| compound | symmetry | system | method | remark | result |
|---|---|---|---|---|---|
| NaBaSb | P-62m | - | the study of doping limits (r2SCAN, against HSE06's band edges) | - | VBM-referenced Fermi energy at the hole-doping limit -0.45 eV; n-type doping limit below the conduction band minimum -0.51 eV |
| LaNi4Ru | Cmmm, No. 65 | (131) slab | r2SCAN | - | work function φ 3.82 eV |
| Sr2CuRuO6 | P4/mbm, No. 127 | - | r2SCAN | - | formation energy -1.89 eV per atom |
| Ba4Zn4Ge19 | R3c, No. 161 | (12-32) slab | r2SCAN | may be polar | surface formation energy 0.78 J m⁻² |